formula  space group  system  functional  remark  mean outward NN displacement Δr around the defect [Å]  maximum displacement of a host atom from its unrelaxed position [Å]
Ga3AlP3Sb  R3m  neutral P-on-Ga antisite (next to 4 P), 32-atom cell  r²SCAN  -  -0.035  0.150
Cd5Hg2Se7  P1  neutral Hg-on-Cd antisite (site 3 of 5), 28-atom cell  r²SCAN  -  0.020  0.025
MgLa<sub>9</sub>Sn<sub>2</sub>  No. 123  neutral Mg antisite on the La site (MgLa) (site 2 of 4), calculated in a cell of 24 atoms  r²SCAN  -  -0.029  0.105
PtSeTe  P-3m1  neutral Se vacancy, 24-atom cell  r²SCAN+D3(BJ)  -  0.121  0.258
Rb<sub>2</sub>CaThSe<sub>4</sub>  No. 10  neutral Se vacancy (VSe) (next to 1 Ca and 2 Th), calculated in a cell of 32 atoms  r²SCAN  -  -0.013  0.074
ordered In<sub>0.75</sub>Ga<sub>0.25</sub>P<sub>0.5</sub>Sb<sub>0.5</sub>  No. 6  neutral Sb vacancy (VSb) (next to 1 Ga and 3 In), calculated in a cell of 32 atoms  r²SCAN  -  -0.232  0.894
TaNb<sub>2</sub>Si<sub>2</sub>  No. 127  neutral Si vacancy (VSi), calculated in a cell of 30 atoms  r²SCAN  -  -0.018  0.149
ordered Ta<sub>0.75</sub>Nb<sub>0.25</sub>P  No. 44  neutral Nb vacancy (VNb), calculated in a cell of 32 atoms  r²SCAN  -  0.004  0.080
La3YGa4  P4/mmm  neutral La-on-Y antisite, 32-atom cell  r²SCAN  -  0.132  0.185
Cs<sub>2</sub>Lu<sub>2</sub>Bi<sub>2</sub>S  No. 139  neutral Bi vacancy (VBi), calculated in a cell of 35 atoms  r²SCAN  -  0.244  0.285
ordered In<sub>0.4</sub>Ga<sub>0.6</sub>P<sub>0.6</sub>As<sub>0.4</sub>  No. 160  neutral Ga vacancy (VGa) (site 1 of 3), calculated in a cell of 40 atoms  r²SCAN  -  -0.217  0.438
SrMg<sub>2</sub>In<sub>6</sub>  No. 71  neutral In vacancy (VIn) (5-fold site), calculated in a cell of 36 atoms  r²SCAN  doubtful: a label or description may not fit the structure that was computed  -0.595  2.418
ZrPdTe4  P-3m1  neutral Te-on-Zr antisite, 24-atom cell  r²SCAN+rVV10  -  0.074  0.076
Zr2Ti2CrN5  R3m  neutral Zr-on-Cr antisite, 40-atom cell  r²SCAN  -  0.084  0.104
Ga<sub>3</sub>Al<sub>3</sub>NAs<sub>5</sub>  No. 6  neutral Al antisite on the As site (AlAs) (site 1 of 5), calculated in a cell of 24 atoms  r²SCAN  -  0.104  0.165
SrRhGa<sub>6</sub>  No. 123  neutral Rh vacancy (VRh), calculated in a cell of 32 atoms  r²SCAN  -  -0.038  0.044